With r2SCAN molecular dynamics, we obtain for the recoil ejection of SiF(OH) from the surface of α-quartz SiO2(0001), initially bare and closed by siloxane bridges, with 3.5 HF per nm² added (kick along the outward normal to the group SiF(OH) as a whole, which has 2 Si-O bonds to the surface and whose Si lies 2.08 Å below the highest atom, 1.44 nm² cell at 0 K, one trajectory after a recoil of 19.79 eV) a potential energy gain after 7.01 fs of 2.51 eV, a potential energy gain after 14.2 fs of 5.80 eV, a potential energy gain after 23.18 fs of 9.10 eV, a potential energy gain after 35.92 fs of 12.44 eV, a potential energy gain after 66.17 fs of 13.88 eV and a potential energy gain after 119.6 fs of 14.10 eV.
Calculations on the recoil ejection of HfCl from the surface of initially bare amorphous HfO2, then modified (added HCl: 0.8 per nm²) (kick along the outward normal to the group HfCl as a whole, which has 5 Hf-O bonds to the surface and whose Hf lies 2.21 Å below the highest atom, 1.19 nm² cell at 0 K, one trajectory after a recoil of 25.37 eV) with r2SCAN molecular dynamics (remark: may be off, as the trajectory didn't conserve energy well; a learned potential made the glass) yield a potential energy gain after 11.8 fs of 1.54 eV, a potential energy gain after 22.3 fs of 3.72 eV, a potential energy gain after 34.3 fs of 5.69 eV, a potential energy gain after 47.8 fs of 7.71 eV, a potential energy gain after 62.8 fs of 9.94 eV and a potential energy gain after 80.8 fs of 10.48 eV.